Simulation summary

The (001) surface of Li [Fm-3m] (8.6 Å film) was studied in r2SCAN meta-GGA, where its work function equals 3.1 eV. As measured, Li (phase not stated) has a work function of 2.9 eV (polycrystal, not well substantiated, field emission). The (10$\bar{1}$0) surface plane of hexagonal Hf$_5$ZrN$_6$ [P$\bar{6}$2m] (9.5 Å thick) was studied in DFT (PBE), where its work function equals 4.0 eV. Within DFT (PBE), a Te-on-Cl substitution in a sheet of Fe$_2$AsCl (25% Te doping) (remark: doubtful) is found to have a work function of 5.0 eV. Within revPBE, a (100)-oriented film of MgFeF$_4$ (~10 Å thick ({110} of the parent tetragonal lattice), outermost F replaced by Cl) is found to have a work function of 5.7 eV. Within DFT (PBE), a (001)-oriented film of Ta$_2$NbGe$_6$ (film thickness ca. 14 Å, {0001} surface in the underlying hexagonal setting, Hf substitution at the outermost Ta positions) is found to have a work function of 3.8 eV. Within DFT (PBEsol), the (110) surface plane of CaF2-type NiSi$_2$ (11.5 Å thick) is found to have a work function of 4.7 eV. When NiSi2 (Fm-3m) is measured, the work function is 5.03 eV. The (001) surface plane of cubic TaSTe [F$\bar{4}$3m] (16.0 Å thick) was studied in DFT-LDA, where its work function equals 4.8 eV. Within DFT (PBEsol), the (001) surface plane of tetragonal CuAuSn [I4/mmm] (6.4 Å thick) is found to have a work function of 4.5 eV.